Calculated properties

With MACE-MPA-0 (machine-learned potential), we obtain for S_Mo^{0} (next to 3 S and 3 Se) in Mo2SSe3 [No. 156] (in-plane strain: -1% biaxial, plane: (0001), cell size: 24 atoms, μi = μi(pure element)) (remark: doubtful: it includes the strain energy of another functional's geometry) an E_form of 5.6 eV.
With DFT-PBEsol, we obtain for N_i^{0} in rock-salt HfN (32-atom host supercell, N-rich regime) (remark: doubtful) an E_form of 3.0 eV.
Calculations on V_O^{0} (next to 3 Si) in SnSi3O8 [No. 65] (24-atom simulation cell, with respect to the elemental phases) with DFT-r2SCAN (remark: doubtful: it includes the strain energy of another functional's geometry) yield an E_form of 6.6 eV.
Calculations on V_W^{0} in TaWS2Se2 [No. 156] (24-atom simulation cell, with respect to the elemental phases) with PET-OMat-S (machine-learned potential) (remark: doubtful: it includes the strain energy of another functional's geometry) yield an E_form of 4.8 eV.
With MACE-MPA-0 (machine-learned potential), we obtain for V_P^{0} (next to 3 Ru and 6 Sc) in ScRuP [No. 189] (27-atom simulation cell, with respect to the elemental phases) an E_form of 3.9 eV.
With revPBE+D3(BJ), we obtain for V_Mg^{0} (next to 10 Cu and 2 Mg) in Mg3Cu5 [No. 21] (32-atom host supercell, Mg-rich regime) (remark: doubtful: it includes the strain energy of another functional's geometry) an E_form of 1.8 eV.
With DFT-r2SCAN, we obtain for Cr_Cd^{0} in CdCr2S4 thiospinel (28-atom simulation cell, with respect to the elemental phases) an E_form of 0.4 eV.
Calculations on H_i^{0} in chalcopyrite LiInTe2 (32-atom simulation cell, with respect to the elemental phases) with AM05 (remark: doubtful: it includes the strain energy of another functional's geometry) yield an E_form of 1.7 eV.
With DFT-PBE, we obtain for V_Se^{0} in MgGeSSe [No. 160] (28-atom simulation cell, with respect to the elemental phases) an E_form of 2.1 eV.
Calculations on a neutral vanadium-on-Ta antisite defect in TaVC [No. 156] (27-atom simulation cell, with respect to the elemental phases) with DFT (LDA) (remark: doubtful: it includes the strain energy of another functional's geometry) yield an E_form of 0.4 eV.
With DFT-PBEsol, we obtain for V_S^{0} in a sheet of HfSTe (36-atom simulation cell, with respect to the elemental phases) (remark: doubtful) an E_form of 4.1 eV.
With DFT (LDA), we obtain for Ag_C^{0} in KMo2AgC2 [No. 187] (24-atom simulation cell, with respect to the elemental phases) (remark: doubtful: it includes the strain energy of another functional's geometry) an E_form of 2.2 eV.